DFT results

NaAg3Ti2Se6 (space group P31m) was studied in G0W0@r²SCAN, where its one-shot GW lifetime of electrons 15 eV above the bottom of the conduction band equals 0.47 fs.